Simulation summary

r²SCAN-D4//ωB97X-D3(BJ) gives the complex between the products Rh(CH$_{2}$CHCH$_{2}$)$_{2}$(CH$_{3}$S) and CH$_{3}$CHCH$_{2}$ of the gas-phase Rh(CH$_{2}$CHCH$_{2}$)$_{3}$ + CH$_{3}$SH protolysis (multiplicity = 1) (remark: not checked against measurements) a ΔH(298 K) relative to separated reactants of -65.0 kJ/mol.

DFT-PBEsol predicts that interstitial Ti in zinc-blende GaP (F-43m) (in the lowest form on its migration path) (remark: not checked against measurements) has a relaxation volume for q = +1, E$_{F}$ at the VBM of 10.5 Å3 and a relaxation volume ΔV$_{rel}$ of the +1 charge state, Fermi energy at the conduction band edge of 7.1 Å3.

DFT-r2SCAN predicts that La on Hf's site next to Si on Hf's site in HfSiO4 (I41/amd) (in its lowest form at each charge) (remark: not checked against measurements) has a relaxation volume for q = -2, E$_{F}$ at the VBM of 21.0 Å3 and a relaxation volume ΔV$_{rel}$ of the -2 charge state, Fermi energy at the conduction band edge of 13.1 Å3.

DFT-r2SCAN predicts that a complex of P on the N site and a vacancy on the N sublattice in wurtzite GaN (P6$_{3}$mc, #186) (charge -1, Cs symmetry, local vibrational mode: the 3rd highest of 3, in a phonon gap) (remark: its lab check passed, but had no case like this) has a wave number within the harmonic approximation of 436 cm-1.

a mean-field microkinetic model on rev-vdW-DF2 (worse than guessing on published processes) gives thermal ALD of CuAl on Al/Cu-terminated η2-CuAl(001) (axes b < c < a) from [Cu(Me-amd)]2, then Al(CH3CH(CH2)CH3)3 (doses: 10 Pa for 2 s then 100 Pa for 10 s, with 5 s purges, Me-amd: N,N'-dimethylacetamidinate) (remark: this model missed its lab check; growth from the precursor alone may be false; the precursor already loosens a ligand as it lands; the model has no sink for the precursor's carbon, so any that stays limits growth; the cycles deposit an excess of the co-reactant's metal, off the film's composition, with solid C favoured; the co-reactant alone keeps depositing its own metal) a net Al atom uptake per ALD cycle at 200 °C of 28000 atoms/nm² and a net Cu atom uptake per ALD cycle at 200 °C of 5.2 atoms/nm².

r²SCAN on r²SCAN+rVV10 geometries predicts that a surface Ti atom (bonded to 5 O, and to Cl of the adsorbate; 0.8 Å below the adsorbate-free surface's top heavy atom; one of 3 alike) beside intact adsorbed TiCl4 on clean anatase TiO$_{2}$(101) surface (surface coverage 0.86 nm⁻²) (remark: less sure, as electrons probably drifted into a level that the hole pulls down) has a final-state Bader charge of Ti, including the core-hole charge of 2.05 e.

r²SCAN on r²SCAN+rVV10 geometries gives a surface As atom (bonded to 3 Ga and As; 0.2 Å below the adsorbate-free surface's top heavy atom) beside reacted SF6 (split into F3S (with no bond to the surface) and 3 × F (on Ga)) on clean GaAs(110) surface (surface coverage 0.74 nm⁻²) (remark: other products may be lower) a ground-state partial charge on As from Bader analysis of -0.56 e and a final-state Bader charge of As, including the core-hole charge of -0.66 e.

r²SCAN+rVV10 predicts that originally adsorbate-free β-Si$_{3}$N$_{4}$(10$\bar{1}$0) following uptake of 13.6 H atoms nm⁻² (1.32 nm² surface cell) (remark: a rebuilt layer, which a real surface needn't reach) has a mean Bader charge on the unmodified surface, lifted N bonded to 3 added H of -2.28 e and a mean Bader charge on the modified surface, lifted N bonded to 3 added H of -1.08 e.

r²SCAN molecular dynamics predicts that the recoil ejection of O from the surface of initially bare Ru(0001), then modified (added O: 1.3 per nm²) (kick along the outward normal to the O atom, which has 3 O-Ru bonds to the surface and is outermost, 0.76 nm² cell at 0 K, one trajectory after a recoil of 6.549 eV) has a magnetisation integrated within the O's atomic spheres at t = 6.28 fs of 0.00 μ_B, a magnetisation integrated within the O's atomic spheres at t = 14.01 fs of 0.00 μ_B, a magnetisation integrated within the O's atomic spheres at t = 25.23 fs of 1.12 μ_B, a magnetisation integrated within the O's atomic spheres at t = 38.55 fs of 1.29 μ_B and a magnetisation integrated within the O's atomic spheres at t = 59.55 fs of 1.41 μ_B.

r²SCAN ΔSCF on r²SCAN+rVV10 geometries gives a C atom (bonded to 3 H and N; one of 8 alike) of intact adsorbed Hf(NMe2)4 on F-terminated monoclinic HfO$_{2}$(001) (7.6 bridging F/nm²) (surface coverage 0.95 nm⁻²) (remark: its lab check passed, but had no case like this; one of several forms of this termination; the surface is metastable, as it has a lower form) a C 1s core ionization energy (relative to the vacuum level of the surface with no adsorbate, calibrated using one experimental peak) of 290.80 eV.

LAK on r²SCAN geometries predicts that an O atom (bonded to 1 In, 1 Ga and 1 Zn; to 1 In, 1 Ga and 2 Zn without the defect; 2.04 Å from the defect) at interstitial H (charge -1; as a hydroxyl; nearest metals Zn at 2.3 Å, In at 2.5 Å, Ga at 2.8 Å, In at 3.0 Å and Zn at 3.2 Å) in amorphous In-Ga-Zn-O (In:Ga:Zn = 5:1:6) (remark: such values missed their lab check; a learned potential made the glass; it may ionize in a larger cell; metals trap two of the electrons, and in HSE06 such forms are almost never as stable as charge +1; includes a lasting rearrangement of the glass) has a ¹⁷O quadrupolar coupling constant C_Q of 4.28 MHz.

HSE06 on r²SCAN geometries gives an O atom (bonded to 2 In, 1 Ga and 1 Zn; 2.41 Å from the defect) at an O vacancy holding one H (charge -1; as H on metal; the missing O was bonded to 3 In; nearest metals In at 1.7 Å, In at 1.8 Å, In at 2.2 Å, Zn at 3.1 Å and In at 3.2 Å) in glassy InGaZnO$_{4}$ (remark: such values missed their lab check; a learned potential made the glass; it may ionize in a larger cell; metals trap two of the electrons, and in HSE06 such forms are almost never as stable as charge +1) a ¹⁷O quadrupolar coupling constant C_Q of -1.54 MHz.

rev-vdW-DF2//r²SCAN+rVV10 predicts that the etch step (*Si)(*SiH)SiF2 + HF(g) + HF(g) → (*Si)SiF3 + *SiH2 + HF(g) (HF breaking the Si-Si chain bond, with a second HF as the proton's relay; once the site has reacted with 1 HF) on H-terminated Si(110) (one H per surface Si atom) (1.25 nm² surface cell) (remark: not checked against measurements; other bonds change too) has an energy of the separated products relative to the separated reactants of -0.58 eV, a reaction energy from separated reactants to adsorbed products of -0.87 eV and a desorption energy E$_{des}$ of the volatile product of 0.29 eV.

LAK on r²SCAN geometries predicts that an In atom (bonded to 6 O and 1 H; to 5 O without the defect; 1.92 Å from the defect) at an O vacancy holding one H (charge +1; as H on metal; the missing O was bonded to 2 In and 2 Zn; nearest metals In at 1.9 Å, Zn at 2.0 Å, Zn at 2.4 Å, In at 2.6 Å and Ga at 3.5 Å) in amorphous In-Ga-Zn-O (In:Ga:Zn = 5:1:3) (remark: such values missed their lab check, which had only other elements; a learned potential made the glass) has a ¹¹⁵In NMR quadrupolar coupling parameter C_Q of -162 MHz.

a mean-field microkinetic model on optB88-vdW//rev-vdW-DF2 (worse than guessing on published processes) gives the thermal ALD cycle RhH(PF$_{3}$)$_{4}$ / purge / O$_{3}$ / purge for Rh on Rh(111) (doses: 10 Pa for 2 s then 100 Pa for 10 s, with 5 s purges) (remark: this model missed its lab check; no growth of Rh, with solid RhO2 favoured; that may be false, as this functional puts deposition too far uphill; the precursor alone deposits more if its residues can form a compound) a net Rh atom uptake per ALD cycle at 300 °C of 0.029 atoms/nm² and a net Rh atom uptake per ALD cycle at 400 °C of 0.027 atoms/nm².

r²SCAN on HSE06 geometries predicts that a complex of La on the Zr site and Sc on the Zr site in monoclinic ZrO$_{2}$ (charge -1, spin 1/2, about C1 symmetry, nucleus: La with 7 O at 2.25 to 2.48 Å, part of the defect, 2.37 Å from the atom with the most spin) (remark: this charge is never the stable one; the isotropic part lacks core polarization) has a ¹³⁹La isotropic hyperfine coupling constant of 147 MHz and a ¹³⁹La dipolar hyperfine term A$_{dip}$ (A∥ = A$_{iso}$ + 2A_dip) of 37.3 MHz.